{"formula": "Li₂Pd₃B", "sg": "#212", "xc": "r²SCAN", "unscreened plasma energy of free electrons [eV]": 2.82, "plasmonic quality −ε1/ε2 at 633 nm": 0.12, "sunlight absorbed by an opaque piece [%]": 39, "daylight through a 10 nm film [%]": 27, "mean interband ε2 from 800 to 2500 nm": 42}
{"formula": "LaY₂Rh₉", "sg": "#166", "xc": "r²SCAN", "unscreened plasma energy of free electrons [eV]": 3.78, "least unscreened plasma energy over polarisations [eV]": 3.30, "lowest plasmon [eV]": 10.03, "plasmonic quality −ε1/ε2 at 633 nm": 0.45, "sunlight absorbed by an opaque piece [%]": 32, "daylight through a 10 nm film [%]": 18}
{"formula": "Pd₃Te₂Se₆", "sg": "#148", "xc": "r²SCAN", "unscreened plasma energy of free electrons [eV]": 3.02, "least unscreened plasma energy over polarisations [eV]": 2.69, "sunlight absorbed by an opaque piece [%]": 51, "daylight through a 10 nm film [%]": 35, "mean interband ε2 from 800 to 2500 nm": 20}
{"formula": "Ba2PdAg3Sn4", "sg": "P-4m2", "xc": "r²SCAN", "unscreened plasma energy of free electrons [eV]": 4.67, "least unscreened plasma energy over polarisations [eV]": 2.35, "lowest plasmon [eV]": 10.95, "plasmonic quality −ε1/ε2 at 633 nm": 0.86, "sunlight absorbed by an opaque piece [%]": 39, "daylight through a 10 nm film [%]": 48}
{"formula": "ScMg2Sn2", "sg": "Cmcm", "xc": "r²SCAN", "unscreened plasma energy of free electrons [eV]": 4.28, "least unscreened plasma energy over polarisations [eV]": 3.52, "lowest plasmon [eV]": 13.48, "plasmonic quality −ε1/ε2 at 633 nm": 0.26, "sunlight absorbed by an opaque piece [%]": 33, "daylight through a 10 nm film [%]": 16}
{"formula": "Ca2Mn2N3", "sg": "C2/m", "xc": "r²SCAN", "unscreened plasma energy of free electrons [eV]": 1.87, "least unscreened plasma energy over polarisations [eV]": 0.30, "lowest plasmon [eV]": 1.68, "interband onset [eV]": 0.60, "width of clear window above plasmon [eV]": 0.00, "sunlight absorbed by an opaque piece [%]": 60}
{"formula": "NiAu₆Zn", "sg": "#123", "xc": "r²SCAN", "unscreened plasma energy of free electrons [eV]": 6.40, "least unscreened plasma energy over polarisations [eV]": 6.11, "plasmonic quality −ε1/ε2 at 633 nm": 1.0, "sunlight absorbed by an opaque piece [%]": 28, "daylight through a 10 nm film [%]": 35, "width of hyperbolic range [eV]": 0.00}
{"formula": "ScZrAg", "sg": "#63", "xc": "r²SCAN", "unscreened plasma energy of free electrons [eV]": 3.28, "least unscreened plasma energy over polarisations [eV]": 2.53, "lowest plasmon [eV]": 12.05, "plasmonic quality −ε1/ε2 at 633 nm": 0.14, "sunlight absorbed by an opaque piece [%]": 39, "daylight through a 10 nm film [%]": 23}
{"formula": "Au₄Sn₂BiSb", "sg": "#139", "xc": "r²SCAN", "unscreened plasma energy of free electrons [eV]": 8.86, "least unscreened plasma energy over polarisations [eV]": 8.16, "lowest plasmon [eV]": 9.90, "plasmonic quality −ε1/ε2 at 633 nm": 1.0, "sunlight absorbed by an opaque piece [%]": 15, "daylight through a 10 nm film [%]": 14}
{"formula": "Ag3Zn3Al2", "sg": "C2/m", "xc": "r²SCAN", "unscreened plasma energy of free electrons [eV]": 6.33, "least unscreened plasma energy over polarisations [eV]": 5.47, "lowest plasmon [eV]": 11.67, "plasmonic quality −ε1/ε2 at 633 nm": 0.52, "sunlight absorbed by an opaque piece [%]": 25, "daylight through a 10 nm film [%]": 14}
{"formula": "Ti₃CN₂", "sg": "#71", "xc": "r²SCAN", "unscreened plasma energy of free electrons [eV]": 6.30, "least unscreened plasma energy over polarisations [eV]": 5.50, "lowest plasmon [eV]": 12.28, "plasmonic quality −ε1/ε2 at 633 nm": 0.01, "sunlight absorbed by an opaque piece [%]": 41, "daylight through a 10 nm film [%]": 59}
{"formula": "La₅ZnSe₄", "sg": "#139", "xc": "r²SCAN+rVV10", "unscreened plasma energy of free electrons [eV]": 2.98, "least unscreened plasma energy over polarisations [eV]": 1.80, "lowest plasmon [eV]": 11.50, "plasmonic quality −ε1/ε2 at 633 nm": 0.41, "sunlight absorbed by an opaque piece [%]": 48, "daylight through a 10 nm film [%]": 62}
{"formula": "VCoNiZn", "sg": "#99", "xc": "r²SCAN", "unscreened plasma energy of free electrons [eV]": 3.83, "least unscreened plasma energy over polarisations [eV]": 3.52, "lowest plasmon [eV]": 14.81, "sunlight absorbed by an opaque piece [%]": 44, "daylight through a 10 nm film [%]": 18, "width of hyperbolic range [eV]": 0.00}
{"formula": "IrCuZn₂", "sg": "#65", "xc": "r²SCAN", "unscreened plasma energy of free electrons [eV]": 6.53, "least unscreened plasma energy over polarisations [eV]": 4.87, "lowest plasmon [eV]": 12.77, "plasmonic quality −ε1/ε2 at 633 nm": 0.23, "sunlight absorbed by an opaque piece [%]": 38, "daylight through a 10 nm film [%]": 34}
{"formula": "Ag₄Sn₂Se₅", "sg": "#166", "xc": "r²SCAN+rVV10", "unscreened plasma energy of free electrons [eV]": 2.45, "least unscreened plasma energy over polarisations [eV]": 1.24, "lowest plasmon [eV]": 14.46, "sunlight absorbed by an opaque piece [%]": 58, "daylight through a 10 nm film [%]": 31, "width of hyperbolic range [eV]": 0.00}
{"formula": "Mg₂TiIr₂", "sg": "#65", "xc": "r²SCAN", "unscreened plasma energy of free electrons [eV]": 4.36, "least unscreened plasma energy over polarisations [eV]": 3.20, "lowest plasmon [eV]": 11.17, "sunlight absorbed by an opaque piece [%]": 43, "daylight through a 10 nm film [%]": 17, "width of hyperbolic range [eV]": 0.00}